Compound & Space group & Case & Theory & Remark & Substitution energy [eV] \\
\hline
Ba₂NiSi₃ & P6̄2m & Sb_Si (site 1 of 2), 1 in 18 & r2SCAN & - & -0.18 \\
La₃Te₄ & I4̄3d & Se_Te, 1 in 16 & r2SCAN & - & -0.58 \\
La5In2As & I4/mcm & Ge substituting for As, 1 in 4 & optPBE-vdW & doubtful: it includes the strain energy of another functional's geometry & 0.89 \\
fergusonite LuNbO4 & C2/c & Sc substituting for Lu, 1 in 4 & PBEsol & - & 0.54 \\
Ir₄LaSe₈ & R3̄m & Cl_Se (site 1 of 2), 1 in 16 & MS-PBEl & doubtful: it includes the strain energy of another functional's geometry & -0.28 \\
GeIrMg & P6̄2m & Al_Ge (next to 3 Ir and 6 Mg), 1 in 9 & r2SCAN & - & 0.14 \\
As₃Ga₄In₂Sb₃ & P31m & Sn_As, 1 in 9 & PET-OMat-S (machine-learned potential) & - & 0.97 \\
A15 Mo₃Si & Pm3̄n & Gd_Mo, 1 in 24 & HSE06 & doubtful: it includes the strain energy of another functional's geometry & 2.41 \\
Au₃NbTe₄ & P4̄3m & As_Te, 1 in 16 & r²SCAN+rVV10+SOC & doubtful: it includes the strain energy of another functional's geometry & 0.67 \\
GaPtV₆ & Pm3̄ & Zn_Ga, 1 in 4 & PBEsol & - & 0.83 \\
hexagonal B₂Hf & - & Li_Hf, 1 in 8 & r²SCAN+rVV10 & - & 3.29 \\
ordered In₀.₂₅Ga₀.₇₅As₀.₁₂₅Sb₀.₈₇₅ & P1 & Sn_In (site 2 of 2), 1 in 6 & LDA & doubtful & 0.52 \\
Pt2S3Se & - & Sb substituting for S (site 3 of 3) in a sheet, 1 in 18 & MS-PBEl & doubtful: it includes the strain energy of another functional's geometry & 1.15 \\
4Hb-S₂Ta & - & I_S (site 1 of 2), 1 in 24 & r²SCAN+D3(BJ) & - & 1.11 \\
AlMn & Pm3̄m & Bi_Mn, 1 in 16 & r²SCAN+rVV10 & - & 3.85 \\
β-GaTe & - & Sc_Te, 1 in 16 & HSE06+D3(BJ) & doubtful: it includes the strain energy of another functional's geometry & 1.83 \\
IPdTe & P4₂/mmc & Co_Pd, 1 in 8 & optB86b-vdW & doubtful: it includes the strain energy of another functional's geometry & 0.13 \\
chalcopyrite AgAlSe₂ & I4̄2d & S_Se, 1 in 16 & HSE06 & - & -0.24 \\
3R-NbSe₂ & R3m & Cl_Se (site 1 of 2), 1 in 32 & r²SCAN+SOC & doubtful: it includes the strain energy of another functional's geometry & -1.23 \\
In₂N₆Sc₃Y & P3m1 & S_N (site 1 of 6), 1 in 24 & r2SCAN & doubtful & 0.85 \\
spinel GeMg₂O₄ & - & Lu_Mg, 1 in 8 & r²SCAN+D3(BJ) & - & 0.95 \\
Al₁₃Co₄ & Pnnm & Si_Al (site 8 of 15), 1 in 78 & HSE06 & - & 0.60 \\
AsTi₂ & P31m & Mo_Ti (11-fold site), 1 in 18 & r2SCAN & - & 1.46 \\
N₅Ti₂V₂Zr & R3̄m & S_N (next to 6 V), 1 in 20 & r2SCAN & doubtful: the cells may be in different spin or electronic states, so their differences needn't come from the stated change & -0.02 \\
PtRu₃ & P6₃/mmc & Ag_Ru, 1 in 18 & r²SCAN+SOC & doubtful: it includes the strain energy of another functional's geometry & 1.30 \\
SSeZr & P3m1 & As_Se (site 5 of 5), 1 in 15 & r2SCAN & doubtful: it includes the strain energy of another functional's geometry & 2.36 \\
ordered CuIn₀.₅Ga₀.₅O₂ & Imm2 & S_O (site 4 of 4), 1 in 16 & r2SCAN & - & 2.75 \\
Ba₂SnTe₃ & P1̄ & I_Te (5-fold site), 1 in 18 & r²SCAN+rVV10 & doubtful: it includes the strain energy of another functional's geometry & 0.11 \\
Ba₂SnZn & Fm3̄m & Ca_Ba, 1 in 16 & PBEsol & - & -0.02 \\
Al₅Ir₄Pt & P4/mmm & Ge_Al (next to 8 Ir), 1 in 20 & SG4 & doubtful: it includes the strain energy of another functional's geometry & 1.85 \\
BiLa₆Sn & P4/mmm & Ga_Sn, 1 in 4 & PBEsol & - & 1.06 \\
Cu2GeS3 & Imm2 & Br substituting for S (next to 2 Cu and 2 Ge), 1 in 15 & MACE-MPA-0 (machine-learned potential) & - & 0.61 \\